Calculated properties

amorphous SiO2 with 4.1 OH per nm², reaction [C2H3O2]* + AlMe3 → Me* + [C2H3O2]AlMe2 (AlMe3 = trimethylaluminium) at a full inhibitor layer of acetic acid (bound by AcOH + OH* → C2H3O2* + H2O; 3.4 per nm²), less one molecule per cell,, 1.45 nm² cell, gas at 10 Pa by transition-state theory on optB88-vdW//r2SCAN+rVV10 (remark: not checked against measurements; from a constrained structure, not a true saddle; one patch of a glass that a learned potential made; the slab has a lower form; with estimated vibrations) → log10 of the first-order rate constant for reaction of the adsorbed species, in s⁻¹, at 250 °C 2.3